DFT results

Within r²SCAN, Ti2Mn4Al3 (P-3m1) is found to have a formation enthalpy of -0.31 eV per atom.
Gd$_3$InO (111) (#221) was studied in r²SCAN+rVV10, where its surface energy per unit area equals 1.26 J/m².
Within r²SCAN+U, O$_6$ScV$_2$ (#8) is found to have a bulk modulus B of 138 GPa.
Within r²SCAN, CdAl2 (P-3m1) is found to have a mean atomic volume of 18.1 Å³/atom.
Within r²SCAN, Gd16Bi15GaO48 (R3) is found to have a bulk modulus B of 75 GPa.
Within r²SCAN, a C self-interstitial in CV$_4$ (#141) is found to have a C–host binding energy for a single guest atom of 0.47 eV, a partial atomic volume of a single added C atom of 4.6 Å^3 and a net cell magnetic moment change ΔM for one added C atom of 0.00 Bohr magnetons.
Within HSEsol, Ag16Ga7Al8BSe32 (I-4) is found to have a theoretical E$_g$ (with SOC) of 1.80 eV, a ρ$_{calc}$ of 5.44 g/cm3 and an E$_{hull}$ (compound itself excluded from the hull) of 6 meV per atom.
The (112) surface of Mo5GeB2 (I4/mcm) was studied in r²SCAN, where its surface energy per unit area equals 2.69 J/m².